First-principles data

* MoI4 on B-precovered Mo(110) (23.2 B/nm²), periodic surface cell of 1.12 square nanometres: rev-vdW-DF2 nearest surface B distance from adsorbate Mo 2.31 Å, shortest Mo-Mo bond length at the adsorbate/surface interface 3.10 Å, nearest surface B distance from adsorbate I 2.28 Å, longest Mo–I bond in the adsorbed species 2.92 Å